DFT results

adsorbate-free Si(100) with buckled Si-Si dimers in a p(2×2) arrangement, S atom (bonded to H and C, and to Si of the surface) of intact adsorbed MeSH, adsorbed at an areal density of 0.85/nm² by HSE06 ΔSCF on r2SCAN+rVV10 geometries (remark: not checked against measurements; at best metastable, as a reacted form is lower) => core-level S 2p3/2 binding-energy shift (relative to S bonded to H and C in gaseous MeSH) 0.02 eV
bare Ru(0001), S atom (bonded to 2 H, and to 2 Ru of the surface) of intact adsorbed H2S, coverage 0.99 per nm² by PBEsol ΔSCF on r2SCAN+rVV10 geometries (remark: not checked against measurements; at best metastable, as a reacted form is lower) => S 2p3/2 BE shift from S with 2 bonded H neighbors in H2S vapor (WF of the adsorbate-free surface added) -0.87 eV
bare Ir(111) slab, S atom (bonded to H and C, and to Ir of the surface) of intact adsorbed EtSH, adsorbed at an areal density of 0.98/nm² by r2SCAN ΔSCF on r2SCAN+rVV10 geometries (remark: not checked against measurements) => core-level S 2p3/2 binding-energy shift (relative to S bonded to H and C in gaseous EtSH, after adding the adsorbate-free surface's work function) -0.05 eV, initial-state part of the S 2p3/2 shift (relative to S bonded to H and C in gaseous EtSH, after adding the adsorbate-free surface's work function) 3.00 eV, final-state (screening) part of the S 2p3/2 shift (relative to S bonded to H and C in gaseous EtSH, after adding the adsorbate-free surface's work function) -3.05 eV
a-SiO2 functionalized with OH at 4.1 groups/nm², S atom (in C2H5S; bonded to C, and to Si of the surface) of the adsorbed product of the step OH* + EtSH → SEt* + H2O, adsorbed at an areal density of 0.69/nm² by HSE06 ΔSCF on r2SCAN+rVV10 geometries (remark: not checked against measurements; one small patch, and a learned potential made the glass; the surface is metastable, as it has a lower form; the product may have lower forms) => S 2p3/2 core-level shift relative to S bonded to H and C in gas-phase ethanethiol -0.79 eV
bare α-Al2O3(0001), S atom (bonded to 2 C) of intact adsorbed thiophene, coverage 0.73 per nm² by r2SCAN ΔSCF on r2SCAN+rVV10 geometries (remark: not checked against measurements) => core-level S 2p3/2 binding-energy shift (relative to S bonded to 2 C in gaseous thiophene) 0.12 eV, initial-state part of the S 2p3/2 shift (relative to S bonded to 2 C in gaseous thiophene) 1.07 eV, final-state (screening) part of the S 2p3/2 shift (relative to S bonded to 2 C in gaseous thiophene) -0.95 eV
bare Mo(110) slab, S atom (bonded to 4 Mo of the surface) of reacted SF6 (split into S (on Mo) and 6 × F (on Mo)), adsorbed at an areal density of 0.89/nm² by r2SCAN ΔSCF on r2SCAN+rVV10 geometries (remark: not checked against measurements; other products may be lower) => S 2p3/2 BE shift from S with 6 bonded F neighbors in SF6 vapor (WF of the adsorbate-free surface added) -13.93 eV, initial-state S 2p3/2 binding energy shift (vs. S bound to 6 F in gaseous SF6, work function of the adsorbate-free surface added) -9.67 eV, S 2p3/2 binding-energy shift due to final-state effects, relative to sulfur bonded to 6 fluorine atoms in gaseous SF6, after adding the work function of the surface without adsorbates -4.26 eV
a-HfO2 functionalized with OH at 6.7 groups/nm², S atom (bonded to H and C, and to Hf of the surface) of intact adsorbed EtSH, adsorbed at an areal density of 0.84/nm² by r2SCAN ΔSCF on r2SCAN+rVV10 geometries (remark: not checked against measurements; one small patch, and a learned potential made the glass) => S 2p3/2 core-level shift relative to S bonded to H and C in gas-phase ethanethiol -0.86 eV, initial-state part of the S 2p3/2 shift (relative to S bonded to H and C in gaseous EtSH) 0.69 eV, final-state (screening) part of the S 2p3/2 shift (relative to S bonded to H and C in gaseous EtSH) -1.55 eV
bare Cu(111) slab, S atom (bonded to H and C, and to Cu of the surface) of intact adsorbed EtSH, adsorbed at an areal density of 1.14/nm² by r2SCAN ΔSCF on r2SCAN+rVV10 geometries (remark: not checked against measurements) => core-level S 2p3/2 binding-energy shift (relative to S bonded to H and C in gaseous EtSH, after adding the adsorbate-free surface's work function) -0.71 eV, initial-state part of the S 2p3/2 shift (relative to S bonded to H and C in gaseous EtSH, after adding the adsorbate-free surface's work function) 2.22 eV, final-state (screening) part of the S 2p3/2 shift (relative to S bonded to H and C in gaseous EtSH, after adding the adsorbate-free surface's work function) -2.93 eV